r²SCAN gives SnPd6Nb (P4/mmm) an average QTAIM charge of Nb of 1.53 e, an average QTAIM charge of Pd of -0.38 e and an average QTAIM charge of Sn of 0.75 e.
r²SCAN gives Ga6IrCa (P4/mmm) a real relative permittivity (n² − k²) at 633 nm of -3.7 and an absorptive part ε2 of the complex permittivity for 633 nm light of 17.
r2SCAN+rVV10 predicts that PtNaBr5 (C2/c) has a cell volume per atom of 28 Å³/atom.
r2SCAN+rVV10 gives TlSr4Sb3O (I4/mcm) a R(450 nm) of 36 %, a R(550 nm) of 35 %, a R(633 nm) of 42 % and a R(650 nm) of 43 %.
r²SCAN predicts that BiSc6P2Te3 (C2/m) has an Im ε_inter at ħω = 0.5 eV of 16, an Im ε_inter at ħω = 0.75 eV of 27, an Im ε_inter at ħω = 1 eV of 8.9, an Im ε_inter at ħω = 1.25 eV of 8.8, an Im ε_inter at ħω = 1.5 eV of 12 and an Im ε_inter at ħω = 2 eV of 9.1.
r²SCAN predicts that Sn3PdLa (I4mm) has a La 5d orbital occupancy per atom of 2.0, an occupied La 5d band centre relative to EF of -2.69 eV, a La 4f orbital occupancy per atom of 0.2, an occupied La 4f band centre relative to EF of -1.28 eV, a Pd 4d orbital occupancy per atom of 9.3 and an occupied Pd 4d band centre relative to EF of -3.97 eV.
r2SCAN+rVV10 predicts that Pb3Se2At2 (C2/m) has a conduction-band density-of-states effective mass of 0.40 m_0, an effective conduction band density of states (300 K) of 6.3e+18 cm^-3, an energy offset of the second conduction band from the first of 0.46 eV, a hole effective mass of 0.38 m_0, an effective hole mass for density of states calculations of 0.65 m_0 and an effective valence band density of states (300 K) of 1.3e+19 cm^-3.
HSE predicts that C14H12Cl2O2 (P-1) has a calculated E_gap of 2.7 eV.